DFT results

1. cubic perovskite lead titanate, input space group Pmmm, No. 47: SCAN energy difference ΔE with respect to the P4mm phase 28.62 meV/atom